{"formula": "Ti2NbZn3", "sg": "P4/mmm, #123", "xc": "HSE06", "density of states within about 0.2 eV of the Fermi level [states/eV per atom]": 0.656}
{"formula": "AgInAu2Sn2", "sg": "R3m", "xc": "PBEsol", "density of states within about 0.2 eV of the Fermi level [states/eV per atom]": 0.315, "shear modulus (Hill average) [GPa]": 13.18, "Young's modulus (Hill average) [GPa]": 37.52, "elastic constant C11 [GPa]": 102.9, "elastic constant C12 [GPa]": 72.69, "elastic constant C13 [GPa]": 68.82}
{"formula": "In3Te4", "sg": "R-3m, #166", "case": "+1% biaxial strain in (0001), no Poisson relaxation", "xc": "r²SCAN+D3(BJ)", "density of states within about 0.2 eV of the Fermi level [states/eV per atom]": 0.204, "energy relative to the unstrained cell [meV/atom]": 1.977, "mean in-plane stress, positive in tension [GPa]": 0.956}
{"formula": "Sr2Ru4Si2AsP", "sg": "Amm2", "xc": "AM05", "density of states within about 0.2 eV of the Fermi level [states/eV per atom]": 0.470}
{"formula": "Ca2AuSn", "sg": "P4/mmm, #123", "xc": "BLYP", "density of states within about 0.2 eV of the Fermi level [states/eV per atom]": 0.428}
{"formula": "Zr2CN", "sg": "Pmmn, #59", "xc": "LDA", "density of states within about 0.2 eV of the Fermi level [states/eV per atom]": 0.215}
{"formula": "MnGa2O4", "sg": "P-3m1, #164", "xc": "rVV10", "remark": "not the ground state", "density of states within about 0.2 eV of the Fermi level [states/eV per atom]": 0.282, "spin polarisation near the Fermi level [%]": 80.18, "largest spin moment on one atom [μB]": 4.099, "expt.": "MnGa2O4 (spinel, Fd-3m): ordered moment 3.6 μB (for Mn, Mn2+ on tetrahedral A sites, neutron diffraction)"}
{"formula": "CaZnGa", "sg": "P63/mmc", "case": "at 0.5 GPa", "xc": "PBEsol", "density of states within about 0.2 eV of the Fermi level [states/eV per atom]": 0.408}